When the reaction MoOCl4 → MoOCl4* (with its Mo=O added across a bond of the surface's Si, which opens) on (101)-oriented α-cristobalite SiO2 with surface Si–H species at an areal density of 4.9 nm⁻² (1.63 nm² cell) is calculated with rev-vdW-DF2//r2SCAN+rVV10 (remark: not checked against measurements), the ΔE, separated reactants → adsorbed products is 0.59 eV.
When the reaction Ru(tmm)(CO)3 → Ru(tmm)(CO)2* + CO* (Ru(tmm)(CO)3 = tricarbonyl(trimethylenemethane)ruthenium) at a full inhibitor layer of acetylacetone (enol) (bound by Hacac → C5H7O2* + ½ H2; 2.5 per nm²), less one molecule per cell, on Ru(0001) (clean surface) (1.57 nm² cell) is calculated with rev-vdW-DF2//r2SCAN+rVV10 (remark: not checked against measurements), the ΔE, separated reactants → adsorbed products is -2.31 eV.
We ran RPBE//rev-vdW-DF2 on the reaction SiHF* → SiH* + F* on Si-terminated C49-TiSi2(021) (axes a < c < b) (remark: not checked against measurements) and found that its reaction energy E_rxn, non-interacting separate adsorbates is -0.12 eV.
We ran RPBE//rev-vdW-DF2 on *CH3CH → *CH2CH + *H over Ir(211) (remark: not checked against measurements) and found that its reaction energy E_rxn, non-interacting separate adsorbates is -0.41 eV.